First-principles data

TbDyS2Cl2 (space group #25); r²SCAN+rVV10; DOS effective mass m*_DOS (holes) 1.8 m_e; effective density of states at the valence band edge at 300 K 6.1e+19 cm⁻³; splitting of the top two valence bands 0.10 eV
Cs2GeS4 (space group #12); r²SCAN+rVV10; calculated band-gap energy 2.71 eV
Hg2SiF5 (space group #8); r²SCAN+rVV10; B0 23 GPa
iron tin nitride (Fe7SnN2) (space group #123); DFT (r2SCAN); crystal density 7.74 g cm⁻³